SiH4 adsorbed on Co/Si-terminated CoSi(100) / detailed balance with unit sticking on optB88-vdW//rev-vdW-DF2 (remark: the same calculation in rev-vdW-DF2 missed its lab check on binding energies) / log10 k_des (s⁻¹) at 200 °C 6.0 / log10 k_des (s⁻¹) at 300 °C 7.7 / log10 k_des (s⁻¹) at 400 °C 8.9
In-Ga-Zn oxide (amorphous, 4:2:3 metal atomic ratio), O atom (bonded to 1 In, 1 Ga and 2 Zn; 3.48 Å from the defect) at interstitial H (charge -1; as a hydroxyl; nearest metals Zn at 2.5 Å, In at 2.7 Å, In at 2.7 Å, In at 2.9 Å and Ga at 3.1 Å) / LAK on r2SCAN geometries (remark: such values missed their lab check; a learned potential made the glass; it may ionize in a larger cell; metals trap two of the electrons, and in HSE06 such forms are almost never as stable as charge +1) / ¹⁷O QCC (C_Q) 2.24 MHz
gas-phase reaction TeEtCl → TeCl + Et / a collision-limit estimate on CCSD(T)//PBE0-D3(BJ) (remark: not checked against measurements; spin-orbit coupling is treated only roughly) / log10 k_∞ (s⁻¹), upper bound, 200 °C -5.7 / log10 k_∞ (s⁻¹), upper bound, 300 °C -1.5 / log10 k_∞ (s⁻¹), upper bound, 400 °C 1.4
gas-phase dissociative electron attachment e⁻ + Zr(SMe)4 → Zr(SMe)3 + SMe⁻ / B2GP-PLYP-D3(BJ)//ωB97X-D3(BJ) (remark: not checked against measurements) / thermodynamic threshold (T = 0 K) 2.09 eV
Zr5Sn3P (P63/mcm), r2SCAN structure / hybrid DFT (HSE06) / ⟨v_F⟩ 4.33 ×10⁵ m/s
amorphous Ga-Zn oxide (Ga:Zn = 1:5), Zn atom (neighbours O at 1.92, 2.01, 2.04 and 2.05 Å; nearest metal Ga at 2.81 Å; 2.71 Å from the defect) at an O vacancy holding one H (charge 0; as H on metal; the missing O was bonded to 1 Ga and 2 Zn; nearest metals Zn at 1.8 Å, Zn at 2.1 Å, Zn at 2.7 Å, Zn at 2.8 Å and Ga at 2.8 Å) / HSE06 on r2SCAN geometries (remark: not checked against measurements; a learned potential made the glass; the structure isn't a minimum in HSE06; the isotropic part lacks core polarization; this form is never the stable one in HSE06) / ⁶⁷Zn isotropic hyperfine parameter A_iso 10.3 MHz / zinc-67 principal hyperfine parameter A of smallest magnitude 9.5 MHz / principal ⁶⁷Zn HFCC (middle in magnitude) 10.3 MHz / ⁶⁷Zn hyperfine tensor eigenvalue of greatest magnitude 11.2 MHz
amorphous In-Zn-O with In:Zn = 1:3, Zn atom (bonded to 4 O; to 5 O without the defect; 3.42 Å from the defect) at an O vacancy (charge 0; the missing O was bonded to 2 In and 2 Zn; nearest metals In at 1.4 Å, Zn at 2.1 Å, In at 2.7 Å, Zn at 3.2 Å and Zn at 3.3 Å) / LAK on r2SCAN geometries (remark: such values missed their lab check; a learned potential made the glass; includes a lasting rearrangement of the glass) / ⁶⁷Zn quadrupolar coupling constant C_Q -15.0 MHz
TiBr4/TiN(100) with mixed N/Ti termination / detailed balance with unit sticking on r2SCAN+rVV10//rev-vdW-DF2 (remark: the same calculation in rev-vdW-DF2 missed its lab check on binding energies) / log10 k_des (s⁻¹) at 200 °C -27.4 / log10 k_des (s⁻¹) at 300 °C -19.5 / log10 k_des (s⁻¹) at 400 °C -14.0
elemental silicon-I, N–vacancy pair (VSi–NSi), overall spin moment 1 μB when the defect charge is 0, 0 μB when it is -1 / DD-r2SCAN (remark: the spin is unsure; a lower electronic state was found; such values missed their lab check) / classical (Franck-Condon) emission energy for radiative electron capture at charge 0 0.07 eV / vertical excitation energy from the defect level to the CBM, initial charge state -1 0.62 eV / E_em for hole capture at q = -1 (vertical, if radiative) 0.53 eV / vertical excitation energy from the VBM to the defect level, initial charge state 0 1.08 eV
reaction Rh(C2H4)2(Cp)* → Rh(C2H4)(Cp)* + C2H4* on Rh(111) precovered with 10.2 O per nm², supercell area of 1.57 nm² / r2SCAN+rVV10//rev-vdW-DF2 (remark: the same calculation in rev-vdW-DF2 missed its lab check on clean surfaces' barriers; the slab's lower magnetic state isn't used; it binds differently on the clean surface) / transition-state destabilisation relative to the clean surface, both energies referenced to the gas (positive = less stable) -0.75 eV
α-cristobalite SiO2(101) with 4.9 single silanols per nm², reaction O-Hf(NEtMe)2(OH)* + H2O → O-Hf(NEtMe)(OH)2* + HNEtMe (co-reactant's ligand exchange; following O-H* + Hf(NEtMe)4 → O-Hf(NEtMe)3* + HNEtMe and then O-Hf(NEtMe)3* + H2O → O-Hf(NEtMe)2(OH)* + HNEtMe; the grafted Hf is bonded to one O and one OH of the surface), 1.63 nm² cell / HSE06-D3(BJ)//r2SCAN+rVV10 (remark: not checked against measurements) / adsorption energy before reaction, E(adsorbed) − E(separated) -0.83 eV / reaction energy from separated reactants to separated products -0.30 eV / reaction energy for the lowest-energy site found, between separated reactants and separated products -0.57 eV / E_rxn with the gaseous product still adsorbed, relative to the separated reactants -0.98 eV / desorption energy of the gas-phase product 0.68 eV
amorphous Al2O3 with 7.2 OH/nm², reaction [C4H12NSi]* + Mo(MeCp)(CO)2(NO) → [C4H12NSi]Mo(MeCp)(CO)(NO)* + CO (Mo(MeCp)(CO)2(NO) = dicarbonyl(methylcyclopentadienyl)(nitrosyl)molybdenum) at a full inhibitor layer of bis(dimethylamino)dimethylsilane (bound by SiMe2(NMe2)2 + H* → SiC4H12N* + C2H7N; 1.8 per nm²), less one molecule per cell,, surface cell area 1.11 nm², p = 10 Pa / transition-state theory on HSE06-D3(BJ)//r2SCAN+rVV10 (remark: not checked against measurements; an unconfirmed saddle; one patch of a glass that a learned potential made; the slab has a lower form; with estimated vibrations) / log10 of the rate constant from the adsorbed state in s⁻¹ at 250 °C -8.6
wurtzite GaN with Sr on 12.5% of the cation sites and Sn on 12.5% of the cation sites, stress-free, one quasi-random Ga36Sr6Sn6N48 cell / r2SCAN+rVV10 (remark: the same calculation in HSE06 missed its lab check) / calculated bandgap energy (counting any defect levels) 0.5 eV
gas-phase reaction AlCl2(dmp) → AlCl2 + dmp, dmp: 3-dimethylaminopropyl / ωB97M(2)//PBE0-D3(BJ) (remark: not checked against measurements) / DH_298 (bond dissociation enthalpy) 474.3 kJ mol⁻¹
amorphous In-Zn-O with In:Zn = 1:2, In atom (bonded to 6 O at 2.08 to 2.37 Å), pristine, quenched model 2 / LAK on r2SCAN geometries (remark: such values missed their lab check, which had only other elements; a learned potential made the glass) / nuclear quadrupole interaction constant C_Q(¹¹⁵In) 254 MHz
cubic Y2O3 (Ia-3), B migration by the vacancy mechanism, path: the lowest for long-range travel, on Y's site, paired with a vacancy of Y, charge -3 / DFT (r2SCAN) (remark: not checked against measurements) / migration energy 2.58 eV